We ran r²SCAN on Mg4Co5Si3 [#38] and found that its V/N is 13.2 Å³ per atom.
We ran r²SCAN on CeCdF6 [#11] and found that its V/N is 12.8 Å³ per atom.